Computed values

r²SCAN predicts that KZnP (space group P63/mmc) has an electron mass (in the ab plane) of 0.33 m_e and an electron mass (along c) of 0.55 m_e. r²SCAN gives rhombohedral Ir₈YLa₃ (space group R3m) an interband ε2 (3 eV) of 16 and an interband ε2 (5 eV) of 9.2. r²SCAN gives trigonal ordered Hf₀.₇₅Zr₀.₂₅As (space group P3m1) a reflectance (450 nm) of 38 %, a reflectance (550 nm) of 49 %, a reflectance (633 nm) of 54 % and a reflectance (650 nm) of 54 %. r²SCAN gives tetragonal TiYSi (space group P4/nmm) an elastic constant (C11) of 149 GPa, an elastic constant (C12) of 84.4 GPa, an elastic constant (C13) of 48.8 GPa, an elastic constant (C33) of 176 GPa, an elastic constant (C44) of 64.0 GPa and an elastic constant (C66) of 95.6 GPa. r²SCAN gives monoclinic Zr₃Sc₂CaN₆ (space group C2/m) a states at the Fermi level per eV per atom of its element (Ca 3d) of 0.13, a states at the Fermi level per eV per atom of its element (Sc 3d) of 0.32, a states at the Fermi level per eV per atom of its element (Zr 4d) of 0.39 and a states at the Fermi level per eV per atom of its element (N 2p) of 0.072. r2SCAN+U predicts that monoclinic CoP₄O₁₁ (space group P2₁/c) has an electron density of states mass of 13 m_e, an effective density of conduction states at 300 K of 1.1e+21 per cm³, a distance to the next conduction band of its spin of 0.00 eV, a distance to the conduction bottom of the other spin of 0.75 eV, a hole mass of 9.4 m_e and a hole density of states mass of 8.9 m_e. r2SCAN+rVV10 predicts that tetragonal ordered BaSe₀.₅S₀.₅ (space group I4₁/amd) has an electron density of states mass of 0.88 m_e, an effective density of conduction states at 300 K of 2.1e+19 per cm³, a distance to the next conduction band of 0.00 eV, a hole mass of 0.84 m_e, a hole density of states mass of 2.8 m_e and an effective density of valence states at 300 K of 1.2e+20 per cm³. r2SCAN + SOC predicts that triclinic TlHS₄ (space group P1̄) has a valence spin splitting of 0.00 meV, a valence spin splitting coefficient α of 0.00 eV Å, a conduction spin splitting of 0.00 meV and a conduction spin splitting coefficient α of 0.00 eV Å. r²SCAN gives Pd5Sn3 (space group Cmmm) a mean Bader charge (Pd) of -0.41 e and a mean Bader charge (Sn) of 0.69 e. r²SCAN predicts that monoclinic SnZnLa₃ (space group C2/m) has a field gradient Vzz (Zn) of 4.32 ×10²¹ V/m², a field gradient's asymmetry (Zn) of 0.42, a quadrupole coupling size (Zn) of 12.8 MHz, a highest NQR line (Zn) of 3.70 MHz, a field gradient Vzz (Sn) of 8.78 ×10²¹ V/m² and a field gradient's asymmetry (Sn) of 0.01. r²SCAN predicts that cubic Rh₇Nb (space group Fm3̄m) has a shear modulus of 154 GPa, a Young's modulus of 389 GPa, a Poisson ratio of 0.26, a density of 12 g/cm³, a hydrostatic bulk modulus of 275 GPa and a universal anisotropy index of 0.36. r2SCAN+rVV10 predicts that orthorhombic CaAgRb₂Cl₅ (space group Cmc2₁) has a formation energy of -2.12 eV per atom. r²SCAN predicts that rhombohedral Ga₂AgBa (space group R3̄m) has a wavelength (dip in reflectance) of 420 nm and a reflectance (dip in reflectance) of 40 %. r2SCAN+rVV10 predicts that monoclinic V₂PdTe₆ (space group C2/m) has a states at Fermi level with spin-orbit coupling of 0.28 per eV per atom. r2SCAN+rVV10 gives Tl2ScPaSe4 (space group P2/m) a plasma frequency of 1.07 eV, a rms Fermi velocity of 1.73 ×10⁵ m/s, a resistivity times mean free path of 78.8 ×10⁻¹⁶ Ω m², a lowest plasma frequency of 0.94 eV, a highest plasma frequency of 1.16 eV and a resistivity times mean free path along best axis of 69.1 ×10⁻¹⁶ Ω m². r²SCAN predicts that filled Ti2Ni-type Cu₂Zr₄O has a magnetic moment of 0.18 μB per atom. r2SCAN shifted to the HSE06 gap gives orthorhombic NpZnSr₂S₅ (space group Cmc2₁) a refractive index at 589 nm (along a) of 2.48, a refractive index at 589 nm (along b) of 2.43 and a refractive index at 589 nm (along c) of 2.35. r2SCAN+rVV10 shifted to the HSE06 gap gives triclinic C₂₂H₈F₈I₄ (space group P1̄) a refractive index at long wavelengths of 1.86, an electronic permittivity of 3.47, a refractive index at 589 nm of 1.93, a birefringence at long wavelengths of 0.260, a birefringence at 589 nm of 0.293 and a Abbe number of 17. r²SCAN gives BaBiO2Cl (space group Cmcm) a hole mass (along a) of 1.4 m_e, a hole mass (along c) of 3.2 m_e and a hole mass (along b) of 39 m_e. r2SCAN+U predicts that CdNiSnO4 (space group Imma) has a volume of 12.6 Å³ per atom. r2SCAN+rVV10 predicts that pyrite-type CdSe₂ has an electrons per atom (filled shells, Cd 4d) of 10, a band centre from the valence band top (filled shells, Cd 4d) of -8.65 eV, an electrons per atom (filled shells, Se 4p) of 4.6 and a band centre from the valence band top (filled shells, Se 4p) of -3.27 eV. r2SCAN+rVV10 gives rhombohedral ZnTl₂GeCl₆ (space group R3̄) a hole mass (in the ab plane) of 0.84 m_e and a hole mass (along c) of 0.94 m_e. r²SCAN predicts that monoclinic PdCuRbSe₅ (space group P2₁/m) has a bulk modulus of 26 GPa. r²SCAN gives rhombohedral ZnRu₄Zr₃ (space group R3̄m) an interband ε2 (0.5 eV) of 74, an interband ε2 (0.75 eV) of 54, an interband ε2 (1 eV) of 25, an interband ε2 (1.25 eV) of 23, an interband ε2 (1.5 eV) of 19 and an interband ε2 (2 eV) of 20.